First-principles data

the aqueous cleavage of the Si-N bond of Si(OH)3-NHSi(NH2)3 (a cluster model of silicon nitride) by HF2⁻, 3 further explicit waters, etchant at 1 mol/L, associative path; r²SCAN-D4/SMD//B3LYP-D4 (remark: this method missed its lab check; ωB97M-V's Si-N barriers are far below those from measured etch rates); effective activation Gibbs energy at 25 °C (maximum rise above the lowest preceding minimum, reactants included): 62.9 kJ/mol; log10(k_Eyring/s⁻¹) per bond at 25 °C with 1 mol/L etchant: 1.8
F⁻-induced cleavage of the Si-C bond of SiF3-C6H5 in water (cluster model of an as-deposited or plasma-treated low-k film), 3 additional explicit water molecules, 1 M etchant, associative pathway, not the lowest path found; ωB97M-V/SMD//B3LYP-D4 (remark: this method missed its lab check; rough, as a constrained structure stands in for a saddle); effective activation Gibbs energy at 25 °C (maximum rise above the lowest preceding minimum, reactants included): 121.8 kJ/mol
Si-O bond breaking by H2O in the water-solvated Si(OH)3-OSi(OH)2F cluster model of SiO2, 3 additional explicit water molecules, pure water, associative mechanism; LC-ωPBE-D3(BJ)/SMD//B3LYP-D4 (remark: this method missed its lab check); effective activation Gibbs energy at 25 °C (maximum rise above the lowest preceding minimum, reactants included): 73.4 kJ/mol; log10 of the per-bond transition state theory rate in s⁻¹ at 25 °C in pure H2O: -0.1
the aqueous cleavage of the Si-O bond of Si(C2H5)(CH3)2-OSiH3 (a cluster model of a silylated oxide or low-k film) by OH⁻, 3 further explicit waters, etchant at 1 mol/L, associative path; LC-ωPBE-D3(BJ)/SMD//B3LYP-D4 (remark: this method missed its lab check); effective activation Gibbs energy at 25 °C (maximum rise above the lowest preceding minimum, reactants included): 79.9 kJ/mol; log10(k_Eyring/s⁻¹) per bond at 25 °C with 1 mol/L etchant: -1.2